α-cristobalite SiO2(101) with 4.9 single silanols per nm², band of the O-H stretch of weakly hydrogen-bonded OH bonded to Si (the higher in wavenumber of 2 such; 2 modes per cell) at the reacting site before the step Mo(CO)6 → Mo(CO)5* + CO, 1.6 nm² cell by r2SCAN+rVV10 => mean bond length ⟨r⟩ of the stretching bonds 0.964 angstrom, Cartesian IFC between the bonded atoms in the bond direction 48.9 eV/Å², H···O H-bond distance 2.55 angstrom